Simulation summary

Crystal, Space group, Case, Method, Remark, Result
fluorite-type CoSi₂, Fm3̄m, "neutral Co interstitial, 24-atom cell", r²SCAN, -, density of states N(E) averaged over approximately E_F ± 0.4 eV 0.321 states/eV per atom
Fe1 S1, P4/nmm, "neutral S vacancy, 32-atom cell", r2SCAN+rVV10, doubtful, density of states N(E) averaged over approximately E_F ± 0.4 eV 0.487 states/eV per atom; net magnetic moment of the simulation cell (spin only) 0.008 μ_B; highest spin magnetic moment among all atomic sites 2.568 μ_B
Si2 Ta1 Y1, Pmc2₁, -, revTPSS, -, density of states N(E) averaged over approximately E_F ± 0.4 eV 0.332 states/eV per atom
Al1 Co2 Ti1, P4/mmm, "Fe substituting for Al, 25% Fe", GGA-PBE, doubtful, density of states N(E) averaged over approximately E_F ± 0.4 eV 0.674 states/eV per atom; degree of spin polarisation around E_F 10.54 %
Au1 H2 O4 Y1, Pm, -, r²SCAN, -, density of states N(E) averaged over approximately E_F ± 0.4 eV 0.288 states/eV per atom
Mo2 N6 Ta3 W1, P3, -, GGA-PBEsol, "doubtful: the average over energy may be far from the value at the Fermi level itself, and can even change the other way", density of states N(E) averaged over approximately E_F ± 0.4 eV 0.471 states/eV per atom
WVS3Se, P3m1, -, PBE+D3(BJ), -, density of states N(E) averaged over approximately E_F ± 0.4 eV 0.275 states/eV per atom; degree of spin polarisation around E_F -15.41 %; highest spin magnetic moment among all atomic sites 0.651 μ_B
Ag1 Al1, P4/mmm, "neutral Ag vacancy (next to 8 Ag and 4 Al), 24-atom cell", GGA-PBE, doubtful, density of states N(E) averaged over approximately E_F ± 0.4 eV 0.327 states/eV per atom
Bi2 Sr2 Zn1, Ibam, -, optB88-vdW, -, density of states N(E) averaged over approximately E_F ± 0.4 eV 0.127 states/eV per atom
As2 Hf3 S3, P6̄2m, -, r²SCAN, -, density of states N(E) averaged over approximately E_F ± 0.4 eV 0.130 states/eV per atom
Nb1 S4 W1, -, "P substituting for S (next to 1 Nb and 2 W) in a sheet, 12.5% P", r²SCAN, -, density of states N(E) averaged over approximately E_F ± 0.4 eV 0.472 states/eV per atom
Nb1 S2 Se2 W1, P6̄m2, -, GGA-PBE, doubtful, density of states N(E) averaged over approximately E_F ± 0.4 eV 0.391 states/eV per atom